Simulation summary

Task: estimate the HSE06 result for neutral Ca_{Pd} (site 3 of 4) in Ca₂GaP₃Pd₇ (space group No. 119) (26-atom cell).
Answer: density of states within about 0.4 eV of the Fermi level 0.304 states/eV per atom

Task: estimate the optB88-vdW result for neutral V_{Hf} in AsHfOs (space group No. 157) (27-atom cell).
Answer: density of states within about 0.4 eV of the Fermi level 0.381 states/eV per atom

Q: What does r2SCAN give for AlCa₄Sc₄Zn₁₅ (space group No. 160) (remark: doubtful: the average over energy may be far from the value at the Fermi level itself, and can even change the other way)?
A: The density of states within about 0.4 eV of the Fermi level is 0.485 states/eV per atom.

Task: estimate the HSE06 result for Pb substituting for In in Mg9InSn2 (space group P4/mmm) (1 in 4).
Answer: density of states within about 0.4 eV of the Fermi level 0.334 states/eV per atom